At the r2SCAN+rVV10 level, an F atom (bonded to Mo, and to Zn of the surface; one of 3 alike) of intact adsorbed MoF6 on bare wurtzite ZnO(10-10) (coverage 0.75 per nm²) (remark: at best metastable, as a reacted form is lower; a bond of the surface opens) shows a bonded F–Mo distance of 2.06 Å, an interatomic distance of the F-Zn bond (adsorbate to substrate) of 2.09 Å and a vertical position with respect to the top non-H surface atom prior to adsorption of 1.5 Å.